compound & case & theory & remark & mean basal-plane Born effective charge of Zn (⊥ c) [e] & mean Z*_33 of Zn (3 ∥ c) [e] & mean basal-plane Born effective charge of Mg (⊥ c) [e] & mean Z*_33 of Mg (3 ∥ c) [e] & mean basal-plane Born effective charge of Ti (⊥ c) [e] & mean Z*_33 of Ti (3 ∥ c) [e] \\
\hline
wurtzite-type Zn0.67Mg0.33O containing Ti at 4.17% of cation sites and charge-balancing cation vacancies at 4.17% of cation sites & cell and ions relaxed to zero stress, single Zn28Mg16Ti2O48 SQS cell & r2SCAN+rVV10 & the cell is held, and may deform if free & 2.01 & 2.07 & 1.90 & 2.04 & 3.66 & 4.54 \\